Computed values

Crystal, Symmetry, Method, Incompressibility [GPa], lab value
AlCu2Ni3, P-3m1, r2SCAN, 188, -
Pb4GeTe5, R-3m, r2SCAN+rVV10, 46, -
Pt6PdSb, Fm-3m, r2SCAN, 230, -
TiHfN, Cmmm, r2SCAN, 208, -
LaMgPd2Al, P4/nmm, r2SCAN, 82, -
ZrNiH3, Cmcm, r2SCAN, 161, -
SnHfO4, P2/c, r2SCAN, 198, -
GaMn5, C2/m, r2SCAN, 82, -
trigonal Ti5Na4O12, -, r2SCAN, 147, -
Sc2GeS, I41/amd, r2SCAN+rVV10, 92, -
Nb4GeC3, P63/mmc, r2SCAN, 238, -
CaCuSb, P63/mmc, r2SCAN+rVV10, 60, -
Cu3Mo2O10H2, P-1, r2SCAN+U, 40, -
pyrochlore Y2Ge2O7, Fd-3m, r2SCAN+rVV10, 221, -
NaLa(CO3)2, Pmc21, r2SCAN, 76, -
Ga4Pd3Y2, Pbcn, r2SCAN, 109, -
Cu2DyGe2, I4/mmm, PBEsol, 116, -
Mg2Zn3, Cmce, r2SCAN, 64, -
LiKS, P4/nmm, r2SCAN+rVV10, 32, -
SnY2Sb, Cmcm, r2SCAN+rVV10, 67, -
cubic TiBaO3, Pm-3m, r2SCAN, 181, bulk modulus 200 GPa (cubic perovskite)
ZnRu63, Fmm2, r2SCAN, 334, -
Rh5Ga6, Immm, r2SCAN, 182, -
Hf16Sc7PdN16, Fmmm, PBEsol, 177, -